Computed values

| formula | case | theory | distance from Sb to O (the 3 nearest O) [Å] | stretching force constant between Sb and O (the 3 nearest O) [eV/Å²] | distance from Sb to O (the 4th to 6th nearest O) [Å] | stretching force constant between Sb and O (the 4th to 6th nearest O) [eV/Å²] |
|---|---|---|---|---|---|---|
| rock-salt magnesium oxide | Sb_Mg, charge state -1 | r²SCAN | 2.21 | 5.7 | 2.60 | 2.1 |